Simulation summary

Pt9WMg2 in P4/mmm, no. 123 was studied in DFT-r2SCAN, where its shear modulus equals 100 GPa and its Young's modulus equals 263 GPa. Within r2SCAN+rVV10, AlHoGe (130) in Cmcm, no. 63 is found to have a work function of 4.08 eV. Co2V4N in Fd-3m, no. 227 was studied in r2SCAN, from the optical spectrum, where its plasma energy of the free electrons equals 2.11 eV. magnesium orthovanadate (Mg3V2O8) in C2/m, no. 12 was studied in BSE on r2SCAN, where its linear dichroism of the O K edge equals 2.60 Mb and its depth of the O K edge's first peak under the conduction band by the Bethe-Salpeter equation equals 3.0 eV. chalcopyrite ZnGeSb2 in I-42d, no. 122 was studied in r2SCAN+rVV10, where its lattice thermal conductivity in its best direction at 300 K by the Boltzmann equation in r2SCAN equals 16.99 W/(m K). Within r2SCAN+rVV10, Bi4Sb3Te in P-3m1, no. 164 (wavelength: 633, thickness: 10) is found to have a redness a* less yellowness b* of 0.7. Mg4GeSi in R-3m, no. 166 was studied in r2SCAN+rVV10, where its energy of formation equals -0.28 eV/atom. GdHI2 in P63/mmc, no. 194 was studied in r2SCAN+rVV10, where its density equals 6.30 g/cm³, its energy above competing phases equals -88 meV/atom and its cohesive energy equals 3.75 eV/atom. Within r2SCAN+rVV10, Ge2MoO5 in P21/c is found to have a net moment of 0.00 μB/atom. Within r2SCAN+rVV10, the (102) surface of Ge2SeS in P21/m is found to have a surface energy of 0.33 J/m2. Within Boltzmann equation in r2SCAN, with Mg's mass set to 97, magnesium hafnate (MgHfO3) in R3c, no. 161 (temperature: 300, mass of: Mg, mass: 97.0) is found to have a mean lattice thermal conductivity at 300 K by the Boltzmann equation in r2SCAN, with one element's mass changed of 10.56 W/(m K), a lattice thermal conductivity in its best direction at 300 K by the Boltzmann equation in r2SCAN, with one element's mass changed of 11.41 W/(m K), a lattice thermal conductivity in its worst direction at 300 K by the Boltzmann equation in r2SCAN, with one element's mass changed of 10.13 W/(m K), a ratio of the best direction's lattice thermal conductivity to the worst's at 300 K by the Boltzmann equation in r2SCAN, with one element's mass changed of 1.13, a mean lattice thermal conductivity with one isotope of each element at 300 K by the Boltzmann equation in r2SCAN, with one element's mass changed of 10.70 W/(m K) and a mean width of the phonons, as a share of their frequency, at 300 K by the Boltzmann equation in r2SCAN, with one element's mass changed of 1.96 %. Within r2SCAN+rVV10, the (101) surface of Hf2Zn in I4/mmm is found to have a surface energy of 2.32 J/m2.